DFT results

formula, symmetry, case, theory, remark, result
Nb(110) bearing 0.8 terrace Cl per nm², -, "etch step *NbO + *Cl → NbOCl(g) (the Nb is an adatom, and takes Cl from the terrace), 1.23 nm² surface cell", RPBE//r2SCAN+rVV10, not checked against measurements; its electronic state is in doubt, "ΔE_rxn before desorption of the products 0.24 eV; reaction energy, final state the adsorbed product in its most stable form found -0.10 eV"
Cu2As, P4/nmm, -, r2SCAN with spin–orbit coupling, not checked against measurements, "ballistic-limit conductance per cross-sectional area, current crossing the (001) plane 0.610 ×10¹⁵ S/m²; ballistic-limit conductance per cross-sectional area, current crossing the (100) plane 0.767 ×10¹⁵ S/m²; ballistic-limit conductance per cross-sectional area, current crossing the (110) plane 0.763 ×10¹⁵ S/m²; ballistic-limit conductance per cross-sectional area, current crossing the (101) plane 0.717 ×10¹⁵ S/m²; ballistic-limit conductance per cross-sectional area, current crossing the (111) plane 0.740 ×10¹⁵ S/m²; ⟨G/A⟩ in the ballistic limit, averaged over all plane normals 0.718 ×10¹⁵ S/m²"
diamond (C), -, "N_C-V_C associate, lowest-energy structure taken separately for each charge", r2SCAN meta-GGA, -, "defect relaxation volume in charge state +1 at EF = E_VBM -0.3 Å^3; relaxation volume at charge +1, Fermi level at the bottom of the conduction band 0.6 Å^3; dE_f/dε_∥ ((001) biaxial strain, tension positive, charge state +1, EF = E_VBM) 13 meV/%; dE_f/dε for uniaxial stress ∥ [110] (ε > 0 in tension, q = +1, EF = E_VBM, min. over orientations) -57 meV/%; maximum strain derivative of the defect formation energy over orientations, uniaxial tension along [110], charge state +1, Fermi level at the VBM 70 meV/%"
reaction Al(N(CH3)2)2* → Al(N(CH3)2)* + N(CH3)2* on Al-terminated Al3Ti(110), -, -, harmonic transition-state theory on r2SCAN+rVV10//rev-vdW-DF2, the same calculation in rev-vdW-DF2 missed its lab check on barriers, "log10 of the forward rate constant in s⁻¹ at 200 °C 0.4; log10 of the forward rate constant in s⁻¹ at 300 °C 2.8; log10 of the forward rate constant in s⁻¹ at 400 °C 4.4; log10 of the reverse rate coefficient in s⁻¹ per surface site at 300 °C, for unit coverages of the reacting species 8.3"
"V_O with NH added, near the amorphous Al2O3/amorphous InGaZnO4 interface", -, "a-InGaZnO4 side of interface 1, d = 1.5 Å", r2SCAN meta-GGA, one site in one model; the glass itself may hold the carrier; the same calculation in HSE06 missed its lab check, Fermi level above the amorphous InGaZnO4 VBM at which charge states +2 and 0 have equal formation energy 0.97 eV
B-doped wurtzite AlN with B on 8.33% of cation sites, -, "(0001) epitaxial film, +2% biaxial strain, alloy modeled by one Al44B4N48 SQS", DFT-LDA, the same calculation in r2SCAN+rVV10 missed its lab check, kt² 12.7 %
amorphous ternary oxide containing indium and gallium in a mole ratio of 2 to 1, -, "O atom (bonded to 2 In and 1 Ga; 2.24 Å from the defect) at interstitial H (charge +1; as a hydroxyl; nearest metals In at 2.6 Å, In at 2.6 Å, In at 2.9 Å, In at 3.2 Å and Ga at 3.4 Å)", LAK on r2SCAN geometries, such values missed their lab check; a learned potential made the glass, ¹⁷O NMR quadrupolar coupling parameter C_Q 3.95 MHz
gas-phase dissociative electron attachment e⁻ + Mo(dmae) → Mo⁻ + dmae, -, dmae: 2-dimethylaminoethoxo, CCSD(T)//ωB97X-D3(BJ), not checked against measurements, thermochemical reaction threshold ΔE(0 K) 2.75 eV
one W dopant at a first-layer Cu lattice site of the Cu(110) slab, -, -, rev-vdW-DF2, "magnetic, but relaxed without spin", Δz of W from the topmost clean-surface atoms (positive outward) 0.04 angstrom; off-center displacement of W 0.04 angstrom; closest tungsten–copper contact distance 2.50 angstrom; net Bader charge of W 0.38 e; maximum displacement of the host atoms 0.05 angstrom
InGaZnO4, P2/m, "Fe migration by the interstitial mechanism, with its cations ordered, path: the lowest for long-range travel along one line, charge +3", DFT (PBEsol), the supercell may bias an open shell's anisotropy; not checked against measurements, "lowest principal component of the activation elastic dipole tensor, transition state minus the orientation average of the ground state (positive if the crystal expands) -3.4 eV; intermediate principal value of the saddle-point elastic dipole tensor relative to the orientation-averaged ground state (positive = expansive) 0.0 eV; highest principal value of the activation elastic dipole tensor (saddle point minus orientation-averaged ground state, positive for expansion) 5.1 eV"
HfAl2O5 in the amorphous state, -, "reaction Al-O + NH3 → Al-NH2 + H-O of one molecule with one Al-O bond, at a 1.79 Å scissile bond chosen as representative, where the attacked aluminum has 4 O ligands and the leaving oxygen binds 1 Al and 2 Hf at 120° and 128° to the bond", r2SCAN+rVV10, "a learned potential made the glass; other bonds change too; rough, as the saddle's unstable mode wasn't resolved; the attacked bond doesn't fully break; a higher saddle may lie on the way", ZPE correction to the barrier measured from the separated reactants (free gas and empty glass) 0.07 eV
YNi4B, "P6/mmm, No. 191", -, DFT (PBEsol), -, unit-cell parameter a 4.9119 angstrom; c 6.8751 angstrom
TiAlN2, I41/amd, "Cu migration by the interstitial mechanism, an ordered alloy", r2SCAN meta-GGA, -, Bader charge on Cu at the saddle point 0.23 e; magnetic moment of Cu at the transition state 0.0 μB; saddle-point relaxation volume 18.4 Å^3; closest Cu-N contact in the saddle-point configuration 1.80 angstrom; closest Cu-Al contact in the saddle-point configuration 1.98 angstrom; closest Cu-Ti contact in the saddle-point configuration 2.13 angstrom
"Si dangling bond with mixed back-bonding (two C, one N) near nitrided-SiO2-covered 4H-SiC(11-20)", -, "0.6 Å into the 4H-SiC from interface 2, total charge +1, reaction: Si-H + H on an anion → bare Si + H2", HISS, one path at one site in one model; the reactants have a lower arrangement; the same calculation in HSE06 missed its lab check, forward reaction barrier 0.79 eV; energy of reaction (final minus initial state) 0.33 eV
one N atom filling a single Si vacancy 0.7 Å beneath the Si/Ti-terminated (210) facet of TiSi, -, "axes b < c < a, N relaxes off the site", RPBE on rescaled rev-vdW-DF2 geometries, the same calculation in rev-vdW-DF2 missed its lab check on pure metals, E_form(N_Si) with respect to NH3(g) − 3/2 H2(g) and solid Si 1.66 eV; ΔE_seg (this site minus the equivalent site at 5.0 Å depth) -0.16 eV
"free-standing HfO2 slab (parent phase: tetragonal P42/nmc, orientation: (110), cation layers: 6)", -, "indexing cell 3.6 Å × 3.6 Å × 5.2 Å, HCl uptake of 1 per 26 Å² per side", HSE06 on r2SCAN+rVV10 geometries, "not checked against measurements; the film left that phase as it relaxed, and what it became depends on the search; sensitive to the arrangement of H; the k-mesh can miss a band edge", mean ionization potential (IP) of the top and bottom surfaces 8.38 eV; EA (average of both surfaces) 3.21 eV; calculated Eg (counting any surface states) 5.16 eV
star-C4 adsorbed on Al/Ni-terminated NiAl(110), -, star-C4: three bare carbon atoms around a fourth, rev-vdW-DF2, this method missed its lab check, ΔE_form (ref. CH4(g) and H2(g)) 9.37 eV
amorphous gallium zinc oxide (1:2 Ga:Zn) with one O replaced by F, -, "O site with Zn nearest neighbors at 1.95, 1.97, 2.00 and 2.02 Å before doping, EC − EF = 0, energies referred to ½F2 and ½O2", HISS, a learned potential made the glass; not checked against measurements; one site in one model; includes a lasting rearrangement of the glass, formation energy in charge state -1 0.71 eV
SiO2/Si0.75Ge0.25(001) strained to Si, -, "Si atom (bonded to 1 H at 1.53 Å, 2 O at 1.67 to 1.68 Å and 2 Si at 2.37 to 2.58 Å; bonded to the added H; 0.4 Å into the Si0.75Ge0.25 from the interface) at interstitial H (charge -1; 0.7 Å into the amorphous SiO2 from the interface) in a stack", HSE06 ΔSCF, atoms' shifts narrowly missed their lab check; one small model of the interface; the alloy is an ordered stand-in; the frozen core made Si's shifts 12% too large in test molecules, Si 2p core-level shift (CLS) referenced to the same atom in the defect-free cell -0.88 eV
bare Pt(111) substrate, -, "ordered monolayer of the thiol C18H38S (R-SH → RS* + ½ H2, R = octadecyl), 3.75 × 10¹⁴ molecules/cm², 1 per cell", rev-vdW-DF2, this kind of calculation missed its lab check, "d_SAM (top uncoated-surface atom to top adsorbate atom, excl. H) 17.3 angstrom"
aluminum-doped HfO2/SiO2 on (001) silicon, -, Si atom (bonded to 3 Si at 2.35 to 2.39 Å; 0.0 Å from the defect's centre; 0.3 Å into the Si from the Si/SiO2 interface at the channel's upper face) at a Si dangling bond (backed by three Si) (charge -1; 0.3 Å into the Si from the Si/SiO2 interface at the channel's upper face) in a stack, HSE06 hybrid DFT, one small model of the interface, Si IAO charge (ground state) -0.33 e
"Si(111), with one H on each top Si atom", -, "ordered monolayer of the alkene C4H8 (Si-H* + R-CH=CH2 → Si-CH2CH2R*, R = ethyl), 3.13 molecules per nm², 2 per cell", rev-vdW-DF2, not checked against measurements, "per-molecule reaction energy ΔEr (from the uncoated surface and gaseous reactant, ΔEr < 0 favorable) -1.51 eV; SAM formation energy per area vs the unfunctionalized surface and gas-phase precursor (favorable when negative) -4.7 eV/nm²"
non-crystalline In–Ga–Zn oxide with [In]:[Ga]:[Zn] = 3:1:2, -, "In atom (bonded to 5 O; to 6 O without the defect; 2.58 Å from the defect) at an O vacancy (charge +2; the missing O was bonded to 1 In and 2 Zn; nearest metals Zn at 2.2 Å, In at 2.6 Å, Zn at 2.9 Å, Zn at 3.2 Å and In at 3.2 Å)", r2SCAN meta-GGA, "such values missed their lab check, which had only other elements; a learned potential made the glass; the sign means little, as η is near 1", nuclear quadrupole interaction constant C_Q(¹¹⁵In) 245 MHz; asymmetry parameter η of the electric field gradient tensor 0.93
the aqueous cleavage of the Hf-N bond of Hf(NH2)3-NHHf(NH2)3 (a cluster model of a nitrogen-rich nitride of Hf) by F⁻, -, "3 further explicit waters, etchant at 1 mol/L, a path on which the metal first binds the new group", ωB97M-V/C-PCM//B3LYP-D4, "this method missed its lab check; the metal has fewer neighbors than in many solids, so may react far more easily than its film; the metal may hold too few waters; ωB97M-V's barriers on metals are below measured ones; forms with a further bridge, which can be much lower, were left out", maximum Gibbs energy rise from the reactants or any minimum to a later transition state at 25 °C 30.0 kJ mol⁻¹; log10 of the pseudo-first-order Eyring rate constant per bond in s⁻¹ at 25 °C and 1 mol/L etchant 7.5